DFT results

[ωB97M-V/SMD//B3LYP-D4 with 12 explicit outer waters] aqueous redox pair [CrF3(H2O)3] / [CrF3(H2O)2]⁻ + H2O (remark: the method's mean absolute error on like measurements is 0.19 V): standard reduction potential vs. SHE = -0.77 V
[ωB97M-V/SMD//B3LYP-D4 with no outer waters] aqueous redox couple [WOF5]⁻/[WF5(OH)]⁻, written as [WOF5]⁻ + H⁺ + e⁻ ⇌ [WF5(OH)]⁻ (remark: this method missed its lab check; the method's mean absolute error on like measurements is 0.49 V): standard reduction potential vs. SHE = -0.44 V
[ωB97M-V/C-PCM//B3LYP-D4 with no outer waters] cathodic half-reaction [TiF(OH)4]⁻ + H2O + H⁺ + e⁻ → [TiF(OH)3(H2O)2]⁻ in aqueous medium (remark: the same calculation in ωB97M-V/SMD missed its lab check): standard reduction potential vs. SHE = -0.68 V
[ωB97M-V/SMD//B3LYP-D4 with 12 explicit outer waters] aqueous redox pair [Cu(C4H5NO4)(H2O)2] / [Cu(C4H5NO4)(H2O)]⁻ + H2O, ligand, in any protonation state: L-aspartate (remark: the method's mean absolute error on like measurements is 0.19 V): standard reduction potential vs. SHE = -0.09 V
[PBE0-D3(BJ)/SMD//B3LYP-D4 with 12 explicit outer waters] aqueous [WOF4(OH)]⁻/[WOF4(OH)]²⁻ couple (remark: the method's mean absolute error on like measurements is 0.19 V): standard reduction potential vs. SHE = -0.29 V
[LC-ωPBE-D3(BJ)/SMD//B3LYP-D4 with no outer waters] cathodic half-reaction [VOF2(OH)(H2O)]⁻ + H2O + H⁺ + e⁻ → [VF2(OH)2(H2O)2]⁻ in aqueous medium (remark: the same calculation in ωB97M-V/SMD missed its lab check; the method's mean absolute error on like measurements is 0.44 V): standard reduction potential vs. SHE = 0.07 V
[PBE0-D3(BJ)/SMD//B3LYP-D4 with no outer waters and a literature proton hydration energy] [CuF(H2O)5]²⁺ + e⁻ ⇌ [CuF(H2O)5]⁺ couple (aq) (remark: the same calculation in ωB97M-V/SMD missed its lab check; the method's mean absolute error on like measurements is 0.38 V): standard reduction potential vs. SHE = 3.03 V
[PBE0-D3(BJ)/SMD//B3LYP-D4 with 12 explicit outer waters] cathodic half-reaction [Ni(NH3)6]³⁺ + e⁻ → [Ni(NH3)6]²⁺ in aqueous medium (remark: the method's mean absolute error on like measurements is 0.19 V): standard reduction potential vs. SHE = 1.44 V
[PBE0-D3(BJ)/SMD//B3LYP-D4 with 12 explicit outer waters] reduction half-reaction [TiF(OH)3(H2O)2] + H⁺ + e⁻ ⇌ [TiF(OH)2(H2O)3] in aqueous solution (remark: the method's mean absolute error on like measurements is 0.19 V): standard reduction potential vs. SHE = -0.10 V